{"formula": "a-InGaZnO4 model prepared by cooling at 3 K/ps", "case": "O atom (bonded to 2 In and 1 Ga; 3.00 Å from the defect) at an O vacancy holding one H (charge +1; as H on metal; the missing O was bonded to 1 In and 2 Ga; nearest metals Ga at 1.5 Å, Ga at 2.0 Å, In at 2.5 Å, In at 3.2 Å and Ga at 3.6 Å)", "xc": "LAK on r2SCAN geometries", "remark": "such values missed their lab check; a learned potential made the glass; includes a lasting rearrangement of the glass", "¹⁷O C_Q [MHz]": 4.89}